Task: estimate the r2SCAN+rVV10 result for a 4-atom Ru cluster on α-cristobalite SiO2(101) with 4.9 Cl per nm² (remark: this method missed its lab check; reactions weren't searched for, so a lower one may exist).
Answer: energy difference E(surface bonds broken) − E(lowest intact form) -2.01 eV

Q: What does r2SCAN+rVV10 give for a 5-atom Al cluster on monolayer 1T-SnS2 (remark: this method missed its lab check; reactions weren't searched for, so a lower one may exist)?
A: The energy difference E(surface bonds broken) − E(lowest intact form) is -6.96 eV.

Task: estimate the r2SCAN+rVV10 result for a supported Ta_4 cluster on a single layer of MoSe₂ (remark: this method missed its lab check; reactions weren't searched for, so a lower one may exist).
Answer: energy difference E(surface bonds broken) − E(lowest intact form) -3.75 eV

Task: estimate the r2SCAN+rVV10 result for Ni_5/F-TiN(111) (full F layer on the next N sites) (remark: an idealized termination; this method missed its lab check; reactions weren't searched for, so a lower one may exist).
Answer: energy difference E(surface bonds broken) − E(lowest intact form) -1.80 eV

Q: What does PBEsol give for Mo_4 on θ-TaN(0001) terminated by 1 ML NH at the next N sites (remark: an idealized termination; the same calculation in r2SCAN+rVV10 missed its lab check; reactions weren't searched for, so a lower one may exist)?
A: The energy difference E(surface bonds broken) − E(lowest intact form) is -4.86 eV.

Q: What does r2SCAN+rVV10 give for W_6 cluster on the hydroxylated (1̄11) surface of monoclinic HfO₂ with 2.3 nm⁻² terminal OH and 2.3 nm⁻² bridging OH (remark: a lower structure may have been missed; this method missed its lab check; reactions weren't searched for, so a lower one may exist)?
A: The energy difference E(surface bonds broken) − E(lowest intact form) is -1.48 eV.